Computed values

Calculations on a (101)-oriented surface of tetragonal Mg-Y compound Mg5Y (P4/mmm, tetragonal) (6.7 Å film) with r²SCAN yield a surface formation energy of 0.93 J/m². Calculations on a (10-10)-oriented surface of trigonal cadmium gallium hafnium oxide (CdGa2HfO6) (P-3m1, trigonal) (5.9 Å film) with HSE06 yield a surface formation energy of 0.53 J/m². Calculations on the (110) surface of Sc2W2C3 (C2/m) (9.1 Å film) with PET-OMAD-S (machine-learned potential) yield a surface formation energy of 2.53 J/m². Calculations on a (010)-oriented surface of orthorhombic lanthanum gallium germanide (La3Ga3Ge) (Imm2, orthorhombic) (4.4 Å film) with r²SCAN yield a surface formation energy of 1.17 J/m². Calculations on the (101) surface of Sc3Co2Zn (P4/mmm) (5.9 Å film) with PBEsol yield a surface formation energy of 1.93 J/m². With WC, we obtain for a (11-20)-oriented surface of trigonal Sn2GeSe3 (P3m1, trigonal) (8.2 Å film) (remark: doubtful: it includes the strain energy of another functional's geometry) a surface formation energy of 0.37 J/m². Calculations on a (0001)-oriented surface of rhombohedral Ag-Al compound Ag6Al (R-3, rhombohedral) (9.3 Å film) with HSE06 (remark: doubtful: it includes the strain energy of another functional's geometry) yield a surface formation energy of 0.85 J/m². Calculations on a (010)-oriented surface of orthorhombic Ti-Mo-Al compound TiMoAl2 (Imm2, orthorhombic) (12.6 Å film) with HSE06 (remark: doubtful: it includes the strain energy of another functional's geometry) yield a surface formation energy of 2.00 J/m².